According to r2SCAN meta-GGA, an O vacancy with added H near the interface of monoclinic HfO2(001) on amorphous SiO2 (0.5 Å into the monoclinic HfO2 from interface 2) (remark: one site in one model; a metastable level in HSE06; the same calculation in HSE06 missed its lab check) has a transition level above valence band of monoclinic HfO2 (+1/0) of 3.73 eV and a transition level above valence band of monoclinic HfO2 (0/-1) of 3.26 eV.